HSE06 run on N replacing O near the interface between an Al₂SiO₅ overlayer and GaN(0001), 0.8 Å into the amorphous Al2SiO5 from interface 1, the Ga face, (0001), of GaN against Al2SiO5, at a site bonded to 2 Al + 1 Ga (remark: one site in one model; shallow levels aren't counted) finished: charge state with minimum formation energy at the GaN VBM = 2 e, equilibrium charge state with E_F at the conduction band edge of GaN = -1 e
r²SCAN run on nitrogen on the oxygen site near the interface of SiO₂ on polar-face GaN, 5.8 Å into the amorphous SiO2 from interface 1, the Ga face, (0001), of GaN against SiO2, at a site bonded to 2 Si (remark: one site in one model; shallow levels aren't counted) finished: charge state with minimum formation energy at the GaN VBM = 0.00 e, equilibrium charge state with E_F at the conduction band edge of GaN = -1 e
r²SCAN run on an N vacancy with added 2 H near the interface of pseudomorphic Al0.25Ga0.75N on GaN(0001), 1.0 Å into the Al0.25Ga0.75N from interface 1, the Ga face, (0001), of GaN against Al0.25Ga0.75N (remark: one site in one model; shallow levels aren't counted) finished: charge state with minimum formation energy at the GaN VBM = 3 e, equilibrium charge state with E_F at the conduction band edge of GaN = 1 e